Calculated properties

Formula, Symmetry, Method, Remark, Magnetization M [μB/atom]
VSnS4, No. 10, r²SCAN, not the ground state, 0.00